Calculated properties

r2SCAN+rVV10 predicts that Ba-doped polar orthorhombic HfO2 (Pca2₁) with Ba on 3.12% of cation sites and charge-compensating vacancies on 1.56% of O sites (film orientation (111), -2% biaxial strain, Hf31BaO63 simulation cell, one quasi-random structure) has an effective CN of Ba of 6.9, an average bond distance of Ba to its bonded neighbors of 2.572 Å, an effective CN of Hf of 6.7, an average bond distance of Hf to its bonded neighbors of 2.115 Å, an effective CN of O of 3.3 and an average bond distance of O to its bonded neighbors of 2.115 Å.
harmonic transition-state theory on RPBE//rev-vdW-DF2 predicts that the reaction Al(Me-amd)* → Al* + Me-amd* on Al/Rh-terminated RhAl(110) (Me-amd: N,N'-dimethylacetamidinate) (remark: DFT didn't follow the whole path) has a log10 of the forward rate constant in s⁻¹ at 200 °C of -11.5, a log10 of the forward rate constant in s⁻¹ at 300 °C of -7.7, a log10 of the forward rate constant in s⁻¹ at 400 °C of -5.0 and a log10 of the reverse reaction rate per site in s⁻¹ at unit coverages and 300 °C of 8.8.
rev-vdW-DF2 gives Pt_2 on Si(111) terminated with 1 ML CH3, counted as one CH3 per top Si atom (most stable cluster geometry obtained, surface reaction not included) (remark: the same calculation in r2SCAN+rVV10 missed its lab check; includes a reaction with the surface; rests on an intact structure that is metastable against reacting with the surface) a cluster binding energy per atom vs. separated adatoms on the surface (positive = bound) of -1.65 eV and a dissociation energy for loss of one atom as an isolated adatom of -3.30 eV.
LC-ωPBE predicts that a dangling bond of C3≡Si• type near the Al2O3/4H-SiC(0001) interface (0.9 Å into the 4H-SiC from interface 1, the Si face, (0001), of 4H-SiC against Al2O3, total charge 0, reaction: Si• + H2 → Si-H + H) (remark: one path at one site in one model; the same calculation in HSE06 missed its lab check) has a ΔEIS vs. DB⁰ + H2(g) of 0.96 eV and a ΔE of reaction, isolated reactants to isolated products of 0.67 eV.
ωB97M-V//ωB97X-D3(BJ) predicts that gaseous WClBr3 (name: tribromochlorotungsten) has a tungsten 5d content of the orbital vacated by vertical electron removal of 61 %, a bromine 4p content of the orbital vacated by vertical electron removal of 28 %, a chlorine 3p content of the orbital vacated by vertical electron removal of 8 % and a root-mean-square radius of the orbital emptied on vertical ionisation of 1.8 Å.
ωB97M-V//ωB97X-D3(BJ) (ωB97X-V for some structures) predicts that the gas-phase reaction Ru(C6H6) + Si(OH)4 → RuH(OSi(OH)3)(C6H6) (second reactant: a molecular model of a silanol, in a model with no Si-H; surface modeled: silica) (remark: not checked against measurements) has a reaction Gibbs free energy (T = 100 °C, p = 1 bar) of -94.9 kJ mol⁻¹, a reaction Gibbs free energy (T = 200 °C, p = 1 bar) of -76.2 kJ mol⁻¹, a reaction Gibbs free energy (T = 300 °C, p = 1 bar) of -57.3 kJ mol⁻¹ and a reaction Gibbs free energy (T = 400 °C, p = 1 bar) of -38.5 kJ mol⁻¹.
DFT (r2SCAN) gives Si3Ge (P-4m2) with Al on 3.12% of the Ge sites (3.8×10²⁰ cm⁻³) (ordered alloy, periodic array of neutral dopants, at the undoped r2SCAN lattice) (remark: not checked against measurements) an average linear lattice strain if the cell were allowed to relax of 0.041 %, a fractional change in the c lattice constant if the supercell were relaxed of 0.084 %, an in-plane lattice strain (⊥ c) on relaxing the cell of 0.020 %, a linear lattice strain per unit dopant concentration of 1.09 Å³ and a computed band gap change due to dopant-induced lattice strain alone of -0.001 eV.
transition-state theory with Eckart tunneling on PBE0-D3(BJ)//ωB97X-D3(BJ) predicts that the gas-phase reaction Hf(CH3O)3Cp + Si(OH)(CH3)(OSiH3)2 → Hf(OSi(CH3)(OSiH3)2)(CH3O)2Cp + CH3OH (second reactant: a molecular model of a silanol beside a methyl; surface modeled: a low-k organosilicate) (remark: not checked against measurements; overstated, as the saddle lies below the reactants) has a log10 of the high-pressure-limit rate constant (cm³ molecule⁻¹ s⁻¹) at 100 °C of -13.4, a log10 of the high-pressure-limit rate constant (cm³ molecule⁻¹ s⁻¹) at 200 °C of -14.6, a log10 of the high-pressure-limit rate constant (cm³ molecule⁻¹ s⁻¹) at 300 °C of -15.3 and a log10 of the high-pressure-limit rate constant (cm³ molecule⁻¹ s⁻¹) at 400 °C of -15.7.
r2SCAN-D4//ωB97X-D3(BJ) gives the gas-phase dissociative ionization e⁻ + ReO2Me → Re(O)Me + O⁺ + 2 e⁻ (remark: not checked against measurements) a thermodynamic threshold energy at 0 K of 20.79 eV.
scalar-relativistic r2SCAN predicts that an isolated pair of neutral Rb and Te atoms (lowest electronic state found, the interaction energy over the bare nuclei's repulsion) (remark: not checked against measurements) has a screening function at an interatomic distance of 2.2 Å of 0.000161, a screening function at an interatomic distance of 2.4 Å of -1.06e-05 and a screening function at an interatomic distance of 2.6 Å of -0.000118.
DLPNO-CCSD(T)/CBS//B3LYP-D4 plus ωB97M-V/SMD solvation gives the formation of ScFCl(OH)(H2O) and Sc(OH)3(H2O) from HCl and Sc(OH)2(OScF(OH)(H2O))(H2O) in aqueous solution (1 M undissociated species in pure water, implicit solvent only) (remark: checked against only a few measurements) a reaction Gibbs energy ΔrG at 25 °C of -27.5 kJ mol⁻¹.
r2SCAN ΔSCF on r2SCAN+rVV10 geometries gives a surface Al atom (bonded to 3 N and F; 1.9 Å below the adsorbate-free surface's top heavy atom; one of 2 alike) beside reacted SiCl4 (split into Cl3Si (on F) and Cl (on Al)) on AlN(0001) with 0.75 F per top-layer Al atom (at a coverage of 1.00/nm²) (remark: its lab check passed, but had no case like this; the slab has an unscreened polarization field; the slab's own field lowers the top's lines by roughly 0.55 eV against the substrate's; other products may be lower) a XPS chemical shift of Al 2p3/2 from the substrate component of 0.77 eV and an initial-state contribution to the Al 2p3/2 core-level shift relative to the substrate peak of 0.54 eV.
CCSD(T)//ωB97X-D3(BJ) predicts that the gas-phase electron-impact dissociative ionization e + TiF3(NH2) → TiF2(NH2)⁺ + F + 2e (remark: not checked against measurements) has a thermodynamic threshold energy at 0 K of 13.94 eV.
optB88-vdW//r2SCAN+rVV10 gives the reaction [C4H9O3P]H* + MoCl5 → [C4H9O3P]MoCl4* + HCl at a full inhibitor layer of butylphosphonic acid (bound by BuPO3H2 → PC4H10O3* + ½ H2; 5.6 per nm²), less one molecule per cell, on TiN (100), bare (1.78 nm² of surface per supercell) (remark: not checked against measurements; other bonds change too) a ΔEr for forming the adsorbed products from the non-interacting reactants of -0.46 eV.
HSE06-D3(BJ)//r2SCAN+rVV10 gives the reaction Ga* + 3 F* + Sn(acac)2(g) → Ga vacancy + GaF2(acac)(g) + SnF(acac)(g) at a top Ga atom (originally bonded to 5 F) on glassy GaF3 (periodic surface cell, 1.39 nm² in area) (remark: r2SCAN+rVV10 missed its lab check on which materials etch; one site of one small amorphous model) an overall reaction energy per removed atom of 1.48 eV.
HSE06 on r2SCAN+rVV10 geometries predicts that layered hexagonal (held flat) AlN with La on 4.17% of the cation sites (stress-free, one quasi-random Al46La2N48 cell) (remark: not checked against measurements) has a ΔE relative to wurtzite of 262.3 meV per formula unit.